Calculated properties

formula, case, functional, remark, result
layer of CHC adsorbed on the silicon/titanium-terminated (131) face of TiSi2 in the C54 structure (indexed with a < b < c), simulation cell of 1.11 nm² in the surface plane, RPBE//rev-vdW-DF2, not checked against measurements; the surface itself rearranges; at best metastable in rev-vdW-DF2, "mean formation energy per adsorbate (10.9 per nm², against CH4(g) and H2(g)) 4.49 eV"
amorphous indium gallium zinc oxide with an atomic ratio of In:Ga:Zn = 2:1:1, "O atom (neighbours Ga at 1.86 Å (which has 4 O), Ga at 1.97 Å (5 O), In at 2.11 Å (6 O); 2.4 Å from the defect) at an O vacancy (charge 0; the missing O was bonded to 2 Ga and 1 Zn; nearest metals Zn at 1.5 Å, Ga at 1.6 Å, Ga at 2.3 Å, Ga at 2.5 Å and Ga at 3.4 Å)", r2SCAN ΔSCF, not checked against measurements; a learned potential made the glass, core-level O 1s binding-energy shift (relative to its element's mean in the defect-free film) 0.09 eV
CF2CN + F⁺ + 2e⁻ channel in the electron ionization of gas-phase CF3CN, parent molecule: trifluoroacetonitrile, PBE0-D3(BJ)//ωB97X-D3(BJ), -, thermochemical threshold energy at 0 K 22.22 eV
α-cristobalite SiO2(101) with 4.9 Q³ silanols/nm², "surface O atom (bonded to Si, and to Mo of the adsorbate; 0.4 Å below the adsorbate-free surface's top heavy atom) beside the adsorbed product of the step O-MoCl4* + H2S → O-MoCl3(SH)* + HCl (earlier: MoCl5 binds at O-H and loses Cl as HCl), adsorption density 0.61 nm⁻²", PBEsol ΔSCF on r2SCAN+rVV10 geometries, "its lab check passed, but had no case like this; the product may have lower forms", "core-level O 1s binding energy (from the vacuum level of the adsorbate-free surface, calibrated to one measured line) 538.20 eV; core-level O 1s binding-energy shift (relative to the substrate's own line) 0.26 eV"
"atomic H adsorbed on Ge(111), with one H on each top Ge atom", 0.80/nm² coverage, r2SCAN+rVV10, "at best metastable, as a reacted form is lower in r2SCAN+rVV10; a bond of the surface opens", net Bader charge on the adsorbate -0.33 e; vacuum level shift on adsorption 0.05 eV; magnitude of the adsorbate's Hirshfeld spin moment 0.03 μB
clean (0001) face of Al2O3 in the alpha phase, "C atom (bonded to 2 H and 2 C; one of 2 alike) of intact adsorbed Ru(EtCp)2, adsorption density 0.73 nm⁻²", r2SCAN ΔSCF on r2SCAN+rVV10 geometries, "its lab check passed, but had no case like this", "core-level C 1s binding energy (from the vacuum level of the adsorbate-free surface, calibrated to one measured line) 290.42 eV"
a shorted capacitor of wurtzite ZnO (0001) between Pd(111) electrodes, "8 cation planes thick, fcc Pd strained to fit the film, abrupt single-domain model, planes counted from the interface that the polarization points away from", r2SCAN+rVV10, not checked against measurements, out-of-plane polar cation-anion offset in cation plane 1 0.59 Å; out-of-plane polar cation-anion offset in cation plane 2 0.63 Å; out-of-plane polar cation-anion offset in cation plane 3 0.63 Å; out-of-plane polar cation-anion offset in cation plane 4 0.63 Å; out-of-plane polar cation-anion offset in cation plane 5 0.63 Å; out-of-plane polar cation-anion offset in cation plane 6 0.63 Å
bare silicon (001) surface with a 2×1 reconstruction, "band of the As-H stretch of AsH2 bonded to Si (the lower in wavenumber of 2 such; one mode per cell) at the reacting site after the step AsH3(g) → AsH2* + H* (at neighbouring atoms of two dimers in one row (bare Si and bare Ge)), lateral cell size 2.4 nm²", r2SCAN+rVV10, the product may have lower forms, harmonic wavenumber 2117 cm-1; anharmonic wavenumber (Morse estimate) 2033 cm-1; harmonic wavenumber with D in place of H 1507 cm-1
adlayer of RuCp on Ru(10-15), simulation cell of 1.69 nm² in the surface plane, RPBE//rev-vdW-DF2, not checked against measurements, "mean formation energy per adsorbate (0.6 per nm², against Ru(s), CH4(g) and H2(g)) 5.29 eV; mean formation energy per adsorbate (1.2 per nm², against Ru(s), CH4(g) and H2(g)) 5.41 eV; mean formation energy per adsorbate (1.8 per nm², against Ru(s), CH4(g) and H2(g)) 5.52 eV; mean formation energy per adsorbate (2.4 per nm², against Ru(s), CH4(g) and H2(g)) 5.61 eV; mean formation energy per adsorbate (3.0 per nm², against Ru(s), CH4(g) and H2(g)) 6.08 eV; mean formation energy per adsorbate (3.5 per nm², against Ru(s), CH4(g) and H2(g)) 6.36 eV"
*BHF → *BF + *H over Ir(111), -, rev-vdW-DF2, the saddle is mainly another motion than the bond's breaking, B-H distance in the transition state (breaking bond) 1.22 Å; magnitude of the transition state's imaginary frequency (rigid slab) 78 cm-1; net Bader charge on the adsorbate in the transition state 0.16 e; zero-point correction to the forward barrier -0.01 eV
oxygen atom at a regular site near the amorphous Al2O3/amorphous InGaZn4O7 interface, "6.4 Å into the amorphous InGaZn4O7 from interface 1, total charge +1, reaction: O-H → H on another O, sought towards the channel's middle", r2SCAN + harmonic transition-state theory, one path at one site in one model; the products have a lower arrangement; only H's modes are counted; no tunnelling; not checked against measurements, "kinetic isotope effect on the reverse rate, hydrogen over deuterium (at 125 °C) 3.3; kinetic isotope effect on the reverse rate, hydrogen over deuterium (at 400 °C) 2.2"
"W native oxide, modeled as a-WO3 with 4.1 OH/nm²", "bis(dimethylamino)dimethylsilane adsorbed, lateral cell area: 1.46 nm²", rev-vdW-DF2//r2SCAN+rVV10, not checked against measurements; one patch of a glass that a learned potential made, molecular adsorption energy (negative if bound) -1.08 eV
Rh_Pd in a penta-PdSe2 single layer without substrate, -, HSE, a hybrid suits the metal reservoir poorly; not checked against measurements, formation energy when neutral (from fcc Rh and fcc Pd) 0.53 eV
β-Si3N4(0001) with NH2 and NH coverages of 6.0 and 6.0 nm⁻², "band of the antisymmetric N-H stretch of hydrogen-bonded NH2 bonded to Si (one mode per cell) at the reacting site after the step N-H* + HfCp(NMe2)3 → N-Hf(C5H5)(NMe2)2* + HNMe2, lateral cell size 1.5 nm²", r2SCAN+rVV10, the product may have lower forms, mean length of the stretching bonds 1.013 Å; Cartesian force constant between the bond's two atoms (along the bond) 41.1 eV/Å²; hydrogen-bond length from H to N 2.20 Å
C at the Σ11 (113)[1-10] symmetric tilt grain boundary in bcc Mo, "interstitial, 1.01 solute atoms per nm²", r2SCAN + Landauer transport, this method missed its lab check on pure metals' clean boundaries; may not be converged, specific resistance added to the clean boundary's -0.028 fΩ m²; specific resistance 0.830 fΩ m²; mean electron reflection probability 50.3 %; Landauer conductance per area 0.6063 ×10¹⁵ S/m²
"bare, unpassivated amorphous InGaZnO4", "Hf atom (bonded to 4 N, and to 2 O of the surface) of intact adsorbed Hf(NMe2)4, adsorption density 0.86 nm⁻²", r2SCAN+rVV10, "one small patch, and a learned potential made the glass; partly dissociated, with a bond stretched by over 18%", shortest bond length Hf-N 2.05 Å; longest bond length Hf-N 2.41 Å; shortest bond length Hf-O (to the surface) 2.03 Å; longest bond length Hf-O (to the surface) 2.27 Å; height above the adsorbate-free surface's top heavy atom 0.5 Å
monoclinic (P21/c) ZrO2 with uncompensated vacancies on 3.12% of the O sites, "clamped to the polar phase's (001) plane at -2% biaxial strain, in its own lowest orientation, Zr32O62 cell", r²SCAN, not checked against measurements, shortest edge of the pseudocubic cell 4.972 Å; middle edge of the pseudocubic cell 5.177 Å; longest edge of the pseudocubic cell 5.390 Å
a free-standing (001) film of 6 cation layers cut from tetragonal (P42/nmc) HfO2, "indexed on a 3.6 × 3.6 × 5.2 Å cell, with 1 × (O replaced by 2 Cl) on each face per 25 Å² cell", r2SCAN+rVV10, "not checked against measurements; the film left that phase as it relaxed, and what it became depends on the search", spacing between cation layers 1 and 2 (counted from the face with the higher vacuum level) 2.694 Å; spacing between cation layers 2 and 3 (counted from the face with the higher vacuum level) 2.647 Å; spacing between cation layers 3 and 4 (counted from the face with the higher vacuum level) 2.626 Å; spacing between cation layers 4 and 5 (counted from the face with the higher vacuum level) 2.585 Å; spacing between cation layers 5 and 6 (counted from the face with the higher vacuum level) 2.438 Å
amorphous indium gallium zinc oxide with an atomic ratio of In:Ga:Zn = 4:1:1, "In atom (neighbours O at 2.06, 2.14, 2.14, 2.25 and 2.27 Å; H at 1.95 Å; nearest metal In at 3.20 Å; 1.95 Å from the defect) at an O vacancy holding two H (charge 0; as two H on metals; the missing O was bonded to 3 In and 1 Zn; nearest metals In at 2.1 Å, In at 2.1 Å, In at 2.1 Å, In at 3.3 Å and In at 3.8 Å)", r2SCAN ΔSCF, not checked against measurements; a learned potential made the glass; includes a lasting rearrangement of the glass, core-level In 3d binding-energy shift (relative to its element's mean in the defect-free film) -0.54 eV
gaseous AlCpMe2⁻, "doublet, rearranged, anion of: (cyclopentadienyl)dimethylaluminium", ωB97X-D3(BJ), the ion is at best metastable, zero-point energy 4.171 eV
the gas-phase ion-pair formation e⁻ + Si(OMe)2(OEt) → Si(OMe)(OEt)⁺ + OCH3⁻ + e⁻, -, ωB97M-V//ωB97X-D3(BJ), not checked against measurements, thermochemical threshold energy at 0 K 9.63 eV
fluorosilicate glass (SiOF) with 7% F (modelled as Si36F8O68), "reaction Si-O + HCl → Si-Cl + H-O of one molecule with one Si-O bond, at one 1.6 Å bond picked as typical, with the attacked Si bonded to 3 O and 1 F, and the leaving O to 2 Si at an angle of 136° to the bond", r2SCAN on r2SCAN+rVV10 geometries, "barely checked against measurements; the glass is a bond-switching model; probably about 0.2 eV too low, to judge by coupled cluster on molecules; the highest of 2 saddles", transition-state energy (relative to the free gas and the empty glass) 1.90 eV; activation barrier (from the molecule's lowest state beside the bond) 0.80 eV
interstitial C at the Σ5 (210)[001] symmetric tilt grain boundary in RuAl with the CsCl structure, "interstitial site of lowest energy, 1 impurity atom per 1.19 nm²", r²SCAN, not checked against measurements, segregation energy from an interstitial site in bulk RuAl (negative if bound) -0.61 eV
gaseous RhCp(CO)2, "10 Pa partial pressure, N2 buffer gas at 100 Pa", unimolecular rate theory on CCSD(T)//PBE0-D3(BJ), the same calculation in ωB97M-V missed its lab check on main-group rates; a ground state's spin is unsure, log10 of an upper bound on the total one-step unimolecular decomposition rate in s⁻¹ (100 °C) -13.7; log10 of an upper bound on the total one-step unimolecular decomposition rate in s⁻¹ (200 °C) -7.0; log10 of an upper bound on the total one-step unimolecular decomposition rate in s⁻¹ (300 °C) -2.6; log10 of an upper bound on the total one-step unimolecular decomposition rate in s⁻¹ (400 °C) 0.5; temperature at which an upper bound on the total one-step unimolecular decomposition rate reaches 0.01 s⁻¹ 315 °C